Calculated properties

Compound	Theory	Remark	Result
I4/mcm Co2B(101) on I4/mcm Ni2B(101)	r2SCAN+rVV10	-	work of separation 5.91 J/m²; shortest distance across 2.09 Å; contact potential -0.458 eV
tetragonal bismuth oxyselenide (103) deposited on cubic zinc sulfide (110)	r2SCAN+rVV10 with HSE06 band edges	-	valence offset (film less substrate) 0.611 eV; conduction offset (film less substrate) -1.84 eV
rhombohedral perovskite LaCuO<sub>3</sub>(10-14)/cubic germanium(110) interface	r2SCAN+rVV10	-	shortest distance across 1.78 Å; interface dipole 0.743 eV
amorphous zirconia covered by AgMo	r2SCAN	a learned potential made the glass	work function of the parted electrode 4.04 eV; unrelaxed work of separation 0.931 J/m²
Re3Ba on amorphous HfO2	r2SCAN with HSE06 band edges	a learned potential made the glass; doubtful	hole barrier 4.53 eV
ferroelectric orthorhombic hafnium oxide (100)/monoclinic bismuth vanadate (010) interface	r2SCAN+rVV10	-	work of separation 2.34 J/m²; shortest distance across 2.22 Å; interface dipole 0.132 eV
bct indium(110)/cubic lithium telluride (111) interface	r2SCAN+rVV10	-	shortest distance across 3.00 Å; interface dipole 0.691 eV
cubic calcium telluride (100)/wurtzite-stannite Cu<sub>2</sub>MgSiS<sub>4</sub>(010) interface	r2SCAN+rVV10	-	work of separation 0.362 J/m²; shortest distance across 2.63 Å; interface dipole -0.356 eV